Computed values

formula & space group & case & theory & remark & result \\
\hline
La$_{2}$InGaO$_{6}$ & R$\bar{3}$ & - & RPA@r2SCAN & doubtful: the cell and its end members may not have kept one structure & mixing enthalpy with respect to R$\bar{3}$c LaGaO$_{3}$ and R$\bar{3}$c LaInO$_{3}$ 10.02 meV/atom \\
SnPtS4 & P2/m & - & DFT-PBEsol & - & cell volume per atom 19.9 Å³ per atom \\
PbZn$_{4}$Te$_{5}$ & Imm2 & - & GW (G₀W₀@r2SCAN) & - & calculated E$_{g}$ 1.60 eV \\
K$_{3}$SbS$_{3}$ & R3m & - & DFT-PBEsol & - & lowest zone-center optical phonon frequency (negative if imaginary) 65.07 cm^-1; average electronic part of the relative permittivity 4.162; orientationally averaged refractive index in the long-wavelength limit 2.040; linear birefringence (e-ray index minus o-ray index) -0.212 \\
MgY2F8 & C2/m & - & SCAN+rVV10 & - & calculated E$_{g}$ 8.03 eV \\
Y$_{4}$Se$_{3}$S & Pm$\bar{3}$m & - & r2SCAN-L & - & cell volume per atom 23.1 Å³ per atom \\
RhNiCuAl$_{3}$ & Amm2 & - & r2SCAN+rVV10 & - & calculated E$_{g}$ 0.00 eV \\
AuInBi & P6$_{3}$mc & - & DFT-PBEsol & - & cell volume per atom 26.0 Å³ per atom \\
In$_{2}$Se & P$\bar{3}$m1 & - & DFT-PBEsol & - & cell volume per atom 26.2 Å³ per atom \\
Mg$_{2}$Ni$_{4}$AsP$_{3}$ & Amm2 & - & DFT-r2SCAN & - & a 5.631 angstrom; lattice parameter b 5.354 angstrom; cell length c 9.084 angstrom; D$_{calc}$ 5.472 g/cc; avg. NN distance r$_{NN}$ 2.357 angstrom; minimum first-shell distance around As 2.317 angstrom \\
CdZr$_{2}$Al & P4/mmm & - & DFT-r2SCAN & without LO-TO splitting & highest phonon wavenumber at q = 0 (without LO–TO splitting) 316 cm^-1 \\
InGa$_{3}$P$_{2}$As$_{2}$ & P3m1 & at 4 GPa & GFN1-xTB (tight binding) & - & cell volume per atom 22.4 Å³ per atom \\
CsZnInBr$_{2}$Cl$_{4}$ & C2 & - & DD-r2SCANH & - & calculated E$_{g}$ 6.48 eV \\
PbZn$_{3}$S$_{4}$ & P$\bar{4}$3m & - & DFT-PBEsol & - & directionally averaged hole effective mass (harmonic mean) 0.817 mₑ; elastic stiffness c11 78.73 GPa; elastic stiffness c12 54.96 GPa; elastic stiffness c44 -1.30 GPa \\
Ga$_{2}$Al$_{5}$P$_{4}$Sb$_{3}$ & R3m & - & DFT-r2SCAN & - & heat of formation -0.42 eV per atom \\
CaPd2AsP3 & Imm2 & -1.2% biaxial strain in the (001) plane & DFT-r2SCAN & - & distance from palladium to the furthest atom in its first coordination sphere 2.698 angstrom; out-of-plane strain normal to (001) 0.708 % \\